a free-standing (111) film of 5 cation layers cut from cubic P-43m HfO2, bare, held to its symmetry / r²SCAN+rVV10 (remark: not checked against measurements; keeps its phase only while its symmetry is held) / mean cation q_Bader (cation layer 1 from the higher-E_vac face) 2.67 e / mean cation q_Bader (cation layer 2 from the higher-E_vac face) 2.69 e / mean cation q_Bader (cation layer 3 from the higher-E_vac face) 2.69 e / mean cation q_Bader (cation layer 4 from the higher-E_vac face) 2.69 e / mean cation q_Bader (cation layer 5 from the higher-E_vac face) 2.67 e
slab model of the monoclinic Hf₀.₅Zr₀.₅O₂ (1̄01) surface (P21/c, free-standing, 8 cation layers), Hf and Zr in alternate planes, 2×1 cell, bare / r²SCAN+rVV10 (remark: not checked against measurements) / ⟨q_Bader⟩ of cations in cation layer 1 (surface layer = 1, average of both faces) 2.58 e / ⟨q_Bader⟩ of cations in cation layer 2 (surface layer = 1, average of both faces) 2.65 e / ⟨q_Bader⟩ of cations in cation layer 3 (surface layer = 1, average of both faces) 2.66 e / ⟨q_Bader⟩ of cations in cation layer 4 (surface layer = 1, average of both faces) 2.67 e